First-principles data

| Compound | Space group | Theory | Remark | Highest phonon wavenumber at q = 0 (without LO–TO splitting) [cm^-1] |
|---|---|---|---|---|
| BaAg2SiSe2Te2 | No. 5 | SevenNet-l3i5 (machine-learned potential) | without LO-TO splitting | 393 |
| Cu3Si2 | No. 166 | PET-OMat-S (machine-learned potential) | without LO-TO splitting | 323 |
| HfGeSi2O8 | Cmm2 | GGA-PBEsol | without LO-TO splitting | 882 |
| FeNi4Al | No. 12 | GGA-PBEsol | without LO-TO splitting | 354 |
| Sr2ZnNBi | P21/m | GGA-PBEsol | without LO-TO splitting | 606 |
| Zn2Al7 | No. 162 | MACE-MPA-0 (machine-learned potential) | without LO-TO splitting | 246 |
| HgZn3S3Te | No. 156 | PET-OMat-S (machine-learned potential) | without LO-TO splitting | 308 |
| SrAuZnSi2 | I-4m2 | SevenNet-l3i5 (machine-learned potential) | without LO-TO splitting | 335 |
| Nb5Mo3 | No. 123 | SevenNet-0 (machine-learned potential) | without LO-TO splitting | 204 |
| Sr2HfSnO6 | No. 87 | GGA-PBEsol | without LO-TO splitting | 794 |
| LaNb2O6 | C2/m | GGA-PBEsol | without LO-TO splitting | 770 |
| Cs2TiF4Cl2 | No. 12 | GGA-PBEsol | without LO-TO splitting | 585 |
| Pd6Au5Al | No. 71 | GGA-PBEsol | without LO-TO splitting | 260 |
| Cs2MgI4 | No. 139 | MACE-MPA-0 (machine-learned potential) | without LO-TO splitting | 172 |
| Ta4PtNi | P4/mcc | EAM (force field) | without LO-TO splitting | 264 |
| Mn4GeS8 | F-43m | SevenNet-0 (machine-learned potential) | without LO-TO splitting | 434 |